R3m-structured InGaZnO4 with 4.9×10²⁰ Sn atoms per cubic centimeter in place of 4% of its Ga atoms, crystalline, Ga and Zn in distinct layers, ordered neutral dopants, lattice constants fixed at pristine r2SCAN values, SOC neglected | TASK on r²SCAN geometries (remark: the same calculation in HSE06 missed its lab check) | calculated band gap change of the undoped host at the same electron concentration in a jellium background: -0.011 eV | upward shift of the absorption onset energy (pristine host, same electron density, uniform neutralising background): 0.714 eV | electron optical effective mass (undoped host, same electron concentration, jellium background): 0.367 mₑ | bare free-carrier plasmon energy of the impurity-free host with the same number of added electrons in jellium: 1.36 eV
Zn-site-doped ZnO (P63mc, [La]/([La]+[Zn]) = 2.78%, N_La = 1.2×10²¹ cm⁻³), periodic dopants in charge state q = 0, undoped lattice parameters from r2SCAN, w/o SOC | TASK on r²SCAN geometries (remark: the same calculation in HSE06 missed its lab check) | calculated band gap change of the undoped host at the same electron concentration in a jellium background: -0.068 eV | upward shift of the absorption onset energy (pristine host, same electron density, uniform neutralising background): 1.225 eV | electron optical effective mass (undoped host, same electron concentration, jellium background): 0.458 mₑ | bare free-carrier plasmon energy of the impurity-free host with the same number of added electrons in jellium: 1.88 eV
InAs (F-43m) at a substitutional Si doping level of 6.6×10²⁰ cm⁻³ (In-site dopant fraction x = 3.7%), ordered doping with neutral centers, lattice parameters constrained to undoped r2SCAN+rVV10 values, excluding spin-orbit coupling | LAK on r²SCAN geometries (remark: the same calculation in HSE06 missed its lab check) | calculated band gap change of the undoped host at the same electron concentration in a jellium background: -0.008 eV
F-doped SnO2 (P42/mnm, 2.08% of O sites substituted, 1.1×10²¹ cm⁻³), periodic dopants in charge state q = 0, undoped lattice parameters from r2SCAN, w/o SOC | DFT-r2SCAN (remark: the same calculation in HSE06 missed its lab check) | calculated band gap change of the undoped host at the same electron concentration in a jellium background: -0.007 eV | upward shift of the absorption onset energy (pristine host, same electron density, uniform neutralising background): 1.483 eV | electron optical effective mass (undoped host, same electron concentration, jellium background): 0.405 mₑ | bare free-carrier plasmon energy of the impurity-free host with the same number of added electrons in jellium: 1.98 eV
2H-WSe2:Ta (P63/mmc, [Ta] = 5.0×10²⁰ cm⁻³, 3.12% of W sites), layered crystal in bulk form, neutral dopant superlattice, r2SCAN+rVV10 cell parameters of the undoped host, SOC excluded | TASK on r²SCAN+rVV10 geometries (remark: the same calculation in HSE06 missed its lab check) | calculated E_g(charged) − E_g(neutral) for the undoped host with as many holes in jellium: 0.003 eV
ZnO (P63mc) with Ge on 2.08% of the Zn sites (8.8×10²⁰ cm⁻³), periodic array of neutral dopants, at the undoped r2SCAN lattice, no spin-orbit coupling | DFT-r2SCAN (remark: the same calculation in HSE06 missed its lab check) | calculated band gap change of the undoped host at the same electron concentration in a jellium background: -0.037 eV | upward shift of the absorption onset energy (pristine host, same electron density, uniform neutralising background): 1.621 eV | electron optical effective mass (undoped host, same electron concentration, jellium background): 0.522 mₑ | bare free-carrier plasmon energy of the impurity-free host with the same number of added electrons in jellium: 2.16 eV
3C-SiC (F-43m) with N on 3.12% of the C sites (1.5×10²¹ cm⁻³), periodic array of neutral dopants, at the undoped r2SCAN lattice, no spin-orbit coupling | LAK on r²SCAN geometries (remark: the same calculation in HSE06 missed its lab check) | calculated band gap change of the undoped host at the same electron concentration in a jellium background: -0.051 eV | electron optical effective mass (undoped host, same electron concentration, jellium background): 0.377 mₑ | bare free-carrier plasmon energy of the impurity-free host with the same number of added electrons in jellium: 2.35 eV
Al-doped 3C-SiC (F-43m) with 3.12% of the Si sites substituted (1.5×10²¹ cm⁻³), periodic dopants in charge state q = 0, undoped lattice parameters from r2SCAN, w/o SOC | DFT-r2SCAN (remark: the same calculation in HSE06 missed its lab check) | calculated E_g(charged) − E_g(neutral) for the undoped host with as many holes in jellium: 0.039 eV | optical effective mass for the same hole doping modelled by a uniform neutralising background instead of dopants: 0.714 mₑ | bare plasma energy of the undoped host with the same number of holes in jellium: 1.71 eV
Si (Fd-3m) substitutionally doped with 1.5×10²¹ cm⁻³ Sb (3.12 at.%), periodic dopants in charge state q = 0, undoped lattice parameters from r2SCAN, w/o SOC | TASK on r²SCAN geometries (remark: the same calculation in HSE06 missed its lab check) | calculated band gap change of the undoped host at the same electron concentration in a jellium background: -0.034 eV | electron optical effective mass (undoped host, same electron concentration, jellium background): 0.357 mₑ | bare free-carrier plasmon energy of the impurity-free host with the same number of added electrons in jellium: 2.45 eV
2H-MoS2 (P63/mmc) with Ta on 4.17% of the Mo sites (7.7×10²⁰ cm⁻³), bulk layered crystal, periodic array of neutral dopants, at the undoped r2SCAN+rVV10 lattice, no spin-orbit coupling | HSE06 on r²SCAN+rVV10 geometries (remark: this method missed its lab check) | calculated E_g(charged) − E_g(neutral) for the undoped host with as many holes in jellium: -0.056 eV | optical effective mass for the same hole doping modelled by a uniform neutralising background instead of dopants: 0.774 mₑ | bare plasma energy of the undoped host with the same number of holes in jellium: 1.17 eV
2H-MoTe2:Nb (P63/mmc, [Nb] = 4.1×10²⁰ cm⁻³, 3.12% of Mo sites), layered crystal in bulk form, neutral dopant superlattice, r2SCAN+rVV10 cell parameters of the undoped host, SOC excluded | LAK on r²SCAN+rVV10 geometries (remark: the same calculation in HSE06 missed its lab check) | calculated E_g(charged) − E_g(neutral) for the undoped host with as many holes in jellium: 0.000 eV
N-doped 3C-SiC (F-43m) with 3.7% of the C sites substituted (1.8×10²¹ cm⁻³), periodic dopants in charge state q = 0, undoped lattice parameters from r2SCAN, w/o SOC | TASK on r²SCAN geometries (remark: the same calculation in HSE06 missed its lab check) | calculated band gap change of the undoped host at the same electron concentration in a jellium background: -0.053 eV | electron optical effective mass (undoped host, same electron concentration, jellium background): 0.354 mₑ | bare free-carrier plasmon energy of the impurity-free host with the same number of added electrons in jellium: 2.64 eV
Bi-substituted 3C-SiC (F-43m, 0.926% of the C sublattice, dopant concentration 4.5×10²⁰ cm⁻³), periodic dopants in charge state q = 0, undoped lattice parameters from r2SCAN, w/o SOC | TASK on r²SCAN geometries (remark: the same calculation in HSE06 missed its lab check) | calculated band gap change of the undoped host at the same electron concentration in a jellium background: -0.014 eV | electron optical effective mass (undoped host, same electron concentration, jellium background): 0.308 mₑ | bare free-carrier plasmon energy of the impurity-free host with the same number of added electrons in jellium: 1.42 eV
InGaZnO4 (R3m) with Zr on 25% of the In sites (3.1×10²¹ cm⁻³), crystal with Ga and Zn in separate layers, periodic array of neutral dopants, at the undoped r2SCAN lattice, no spin-orbit coupling | HSE06 on r²SCAN geometries (remark: this method missed its lab check) | calculated band gap change of the undoped host at the same electron concentration in a jellium background: -0.244 eV | upward shift of the absorption onset energy (pristine host, same electron density, uniform neutralising background): 1.878 eV | electron optical effective mass (undoped host, same electron concentration, jellium background): 0.610 mₑ | bare free-carrier plasmon energy of the impurity-free host with the same number of added electrons in jellium: 2.63 eV
Si3Ge:P (host space group P-4m2, [P] = 7.5×10²⁰ cm⁻³, 6.25% of Ge sites), long-range-ordered alloy, regularly spaced neutral dopants, constrained to the pristine r2SCAN cell, no SO coupling | TASK on r²SCAN geometries (remark: the same calculation in HSE06 missed its lab check) | calculated band gap change of the undoped host at the same electron concentration in a jellium background: -0.025 eV
Si-doped InGaZnO4 (R3m, 25% of In sites substituted, 3.1×10²¹ cm⁻³), crystalline, Ga and Zn in distinct layers, ordered neutral dopants, lattice constants fixed at pristine r2SCAN values, SOC neglected | TASK on r²SCAN geometries (remark: the same calculation in HSE06 missed its lab check) | calculated band gap change of the undoped host at the same electron concentration in a jellium background: -0.074 eV | upward shift of the absorption onset energy (pristine host, same electron density, uniform neutralising background): 1.866 eV | electron optical effective mass (undoped host, same electron concentration, jellium background): 0.649 mₑ | bare free-carrier plasmon energy of the impurity-free host with the same number of added electrons in jellium: 2.55 eV